{"formula": "InAlAsBi", "sg": "Pmm2, no. 25", "xc": "PET-MAD-S 1.6 (machine-learned potential)", "Hill-averaged shear modulus GH [GPa]": 25.04, "Young's modulus (Voigt–Reuss–Hill average) [GPa]": 64.40, "ν (Hill average)": 0.286, "speed of sound (longitudinal, polycrystalline) [km s⁻¹]": 3.766, "vt (polycrystal) [km s⁻¹]": 2.063, "Debye temperature from elastic constants [K]": 220.3}
{"formula": "SiGe", "sg": "C2/m, no. 12", "xc": "GFN1-xTB (tight binding)", "Hill-averaged shear modulus GH [GPa]": 39.51, "Young's modulus (Voigt–Reuss–Hill average) [GPa]": 101.1, "ν (Hill average)": 0.280, "Vickers hardness (empirical model) [GPa]": 5.966, "speed of sound (longitudinal, polycrystalline) [km s⁻¹]": 5.981, "vt (polycrystal) [km s⁻¹]": 3.307}